First-principles data

Calculations on a Zn atom (bonded to 4 O at 1.93 to 2.00 Å) (the lower in coupling of 2 such) in amorphous In-Ga-Zn oxide (In:Ga:Zn = 4:2:3) (defect-free, quenched sample 3) with HSE06 on r2SCAN geometries (remark: such values missed their lab check; a learned potential made the glass) yield a QCC C_Q for Zn-67 of -11.5 MHz. Calculations on a Zn atom (neighbours O at 1.95, 1.95, 2.13 and 2.28 Å; nearest metal Zn at 2.93 Å; 2.0 Å from the defect) at an O vacancy (charge +1; the missing O was bonded to 1 In, 1 Ga and 1 Zn; nearest metals In at 1.9 Å, Zn at 2.0 Å, Ga at 2.7 Å, Zn at 3.4 Å and Ga at 3.5 Å) in amorphous 1:2:1 indium-gallium-zinc oxide with r2SCAN (remark: a learned potential made the glass; it may ionize in a larger cell; this form is never the stable one in HSE06) yield a Ns↑ − Ns↓ in the atom's PAW sphere of 0.032 electrons, a np↑ − np↓ within the atomic PAW sphere of 0.023 electrons and a nd↑ − nd↓ in the atom's PAW sphere of 0.003 electrons.